DFT results

Compound & Symmetry & Case & Method & Remark & Result \\
\hline
β-trisilicon tetranitride & P6₃/m & P_Si, net spin 0 μB at charge +1 and 1 μB at charge 0 & r2SCAN & one charge is never the lowest (negative U); such values missed their lab check & Franck–Condon relaxation energy in charge state +1 after a vertical transition from charge state 0 1.95 eV; HR factor, q = +1, starting at the q = 0 geometry 30; ħω_eff, charge state q = +1, along the +1/0 configuration coordinate 61 meV; ħω_eff, charge state q = 0, along the +1/0 configuration coordinate 54 meV; photoluminescence linewidth at 0 K for recombination of a valence-band hole with the defect in charge state 0 0.86 eV \\
monoclinic hafnium dioxide & - & Se_O, on the O site with 4 Hf neighbours at a mean 2.20 Å, net spin 0 μB at charge +6 and 1 μB at charge +5, in a metastable form at charge +6 & HISS & it has rearranged away from the named sites; one charge is never the lowest (negative U); an unsure charge correction; such values missed their lab check & Franck–Condon relaxation energy in charge state +6 after a vertical transition from charge state +5 2.27 eV; Franck–Condon relaxation energy in charge state +5 after a vertical transition from charge state +6 3.41 eV \\
ordered Hf₀.₅Zr₀.₅O₂ & Pc & Pt_Hf, net spin 1 μB at charge -1 and 0 μB at charge -2, in a metastable form at charge -1 & r2SCAN & such values missed their lab check & Franck–Condon relaxation energy in charge state -1 after a vertical transition from charge state -2 0.92 eV; HR factor, q = -1, starting at the q = -2 geometry 26; ħω_eff, charge state q = -1, along the -1/-2 configuration coordinate 28 meV; Franck–Condon relaxation energy in charge state -2 after a vertical transition from charge state -1 1.14 eV; HR factor, q = -2, starting at the q = -1 geometry 32; ħω_eff, charge state q = -2, along the -1/-2 configuration coordinate 30 meV \\
germanium (Ge) & - & Cr_Ge, net spin 2 μB at charge 0 and 3 μB at charge -1 & r2SCAN & may be a broken-symmetry spin state; such values missed their lab check & Franck–Condon relaxation energy in charge state 0 after a vertical transition from charge state -1 0.11 eV; HR factor, q = 0, starting at the q = -1 geometry 11; ħω_eff, charge state q = 0, along the 0/-1 configuration coordinate 10 meV; Franck–Condon relaxation energy in charge state -1 after a vertical transition from charge state 0 0.00 eV; HR factor, q = -1, starting at the q = 0 geometry 0.17; ħω_eff, charge state q = -1, along the 0/-1 configuration coordinate 10 meV \\
alpha-quartz SiO2 & P3221 & Mg on Si's site next to interstitial H, net spin 1 μB at charge +2 and 0 μB at charge +1 & HSE06 & it has rearranged away from the named sites; the same atoms are lower as another defect; from an extrapolated curve; such values missed their lab check & Franck–Condon relaxation energy in charge state +2 after a vertical transition from charge state +1 1.29 eV; HR factor, q = +2, starting at the q = +1 geometry 30 \\
beta-gallia & C2/m & V_O, on the O site with 3 Ga neighbours at a mean 1.91 Å, net spin 0 μB at charge +2 and 1 μB at charge +1, in a metastable form at charge +2 & HISS & one charge is never the lowest (negative U); from an extrapolated curve; such values missed their lab check & Franck–Condon relaxation energy in charge state +1 after a vertical transition from charge state +2 2.08 eV \\
gallium(III) nitride (GaN) & - & V_N, net spin 1 μB at charge +2 and 0 μB at charge +1 & DD-r2SCAN & one charge is never the lowest (negative U); such values missed their lab check & Franck–Condon relaxation energy in charge state +2 after a vertical transition from charge state +1 0.84 eV; HR factor, q = +2, starting at the q = +1 geometry 34; ħω_eff, charge state q = +2, along the +2/+1 configuration coordinate 22 meV; Franck–Condon relaxation energy in charge state +1 after a vertical transition from charge state +2 0.94 eV; HR factor, q = +1, starting at the q = +2 geometry 34; ħω_eff, charge state q = +1, along the +2/+1 configuration coordinate 24 meV \\
3C-SiC & F-43m & Ni on Si's site, net spin 2 μB at charge 0 and 3 μB at charge -1 & HISS & such values missed their lab check & Franck–Condon relaxation energy in charge state 0 after a vertical transition from charge state -1 0.28 eV; HR factor, q = 0, starting at the q = -1 geometry 4.0; ħω_eff, charge state q = 0, along the 0/-1 configuration coordinate 61 meV; Franck–Condon relaxation energy in charge state -1 after a vertical transition from charge state 0 0.29 eV; HR factor, q = -1, starting at the q = 0 geometry 4.0; ħω_eff, charge state q = -1, along the 0/-1 configuration coordinate 63 meV \\
α-aluminium oxide & - & Coᵢ, net spin 0 μB at charge +3 and 1 μB at charge +2, in a metastable form at charge +2 & HSE06 & such values missed their lab check & Franck–Condon relaxation energy in charge state +3 after a vertical transition from charge state +2 1.50 eV; HR factor, q = +3, starting at the q = +2 geometry 19; ħω_eff, charge state q = +3, along the +3/+2 configuration coordinate 74 meV; Franck–Condon relaxation energy in charge state +2 after a vertical transition from charge state +3 1.60 eV; HR factor, q = +2, starting at the q = +3 geometry 20; ħω_eff, charge state q = +2, along the +3/+2 configuration coordinate 73 meV \\
InGaZnO4 & P2/m & vacancy of O next to interstitial H, with its cations ordered, on the O site with 1 Ga + 3 In neighbours at a mean 2.15 Å, net spin 0 μB at charge +3 and 1 μB at charge +2, in a metastable form at charge +2 & HISS & one charge is never the lowest (negative U); the pair isn't bound at some charges; an unsure charge correction; from an extrapolated curve; such values missed their lab check & Franck–Condon relaxation energy in charge state +2 after a vertical transition from charge state +3 0.91 eV; HR factor, q = +2, starting at the q = +3 geometry 35 \\
bixbyite indium sesquioxide & - & Oᵢ, net spin 0 μB at charge +2 and 1 μB at charge +1, in a metastable form at charge +2 & r2SCAN & one charge would lose its carrier to a band; from an extrapolated curve; such values missed their lab check & Franck–Condon relaxation energy in charge state +2 after a vertical transition from charge state +1 1.05 eV; Franck–Condon relaxation energy in charge state +1 after a vertical transition from charge state +2 3.39 eV \\
indium(III) phosphide (InP) & - & Au_In, net spin 3 μB at charge +1 and 2 μB at charge 0 & r2SCAN & the spin is unsure; a lower electronic state was found; one charge would lose its carrier to a band; such values missed their lab check & Franck–Condon relaxation energy in charge state +1 after a vertical transition from charge state 0 0.12 eV; HR factor, q = +1, starting at the q = 0 geometry 9.8; ħω_eff, charge state q = +1, along the +1/0 configuration coordinate 10 meV; Franck–Condon relaxation energy in charge state 0 after a vertical transition from charge state +1 0.12 eV; HR factor, q = 0, starting at the q = +1 geometry 10; ħω_eff, charge state q = 0, along the +1/0 configuration coordinate 10 meV \\
wurtzite AlN & P63mc & vacancy of N, net spin 1 μB at charge 0 and 0 μB at charge -1 & r2SCAN & the spin is unsure; a lower electronic state was found; such values missed their lab check & Franck–Condon relaxation energy in charge state 0 after a vertical transition from charge state -1 0.83 eV; HR factor, q = 0, starting at the q = -1 geometry 15; ħω_eff, charge state q = 0, along the 0/-1 configuration coordinate 48 meV; Franck–Condon relaxation energy in charge state -1 after a vertical transition from charge state 0 0.80 eV; HR factor, q = -1, starting at the q = 0 geometry 14; ħω_eff, charge state q = -1, along the 0/-1 configuration coordinate 50 meV \\
elemental silicon (Si) & - & Yᵢ, net spin 1 μB at charge +2 and 2 μB at charge +1 & DD-r2SCAN & the spin is unsure; such values missed their lab check & Franck–Condon relaxation energy in charge state +2 after a vertical transition from charge state +1 0.07 eV; HR factor, q = +2, starting at the q = +1 geometry 2.6; ħω_eff, charge state q = +2, along the +2/+1 configuration coordinate 26 meV; Franck–Condon relaxation energy in charge state +1 after a vertical transition from charge state +2 0.06 eV; HR factor, q = +1, starting at the q = +2 geometry 2.5; ħω_eff, charge state q = +1, along the +2/+1 configuration coordinate 25 meV \\